DFT results

## bare (100)-oriented silicon surface with asymmetric dimers in a primitive (2×2) pattern, surface Si atom (bonded to 3 Si, and to Si of the adsorbate; 0.2 Å below the adsorbate-free surface's top heavy atom) beside reacted SiMe3(NHSiMe3) (split into C3H9Si (on Si) and C3H10NSi (on Si)), 0.85 nm⁻² coverage
r2SCAN on r2SCAN+rVV10 geometries results
remark: other products may be lower
Bader charge of Si (ground state): -0.04 e
Bader charge of Si (with the core hole, counting its charge): -1.42 e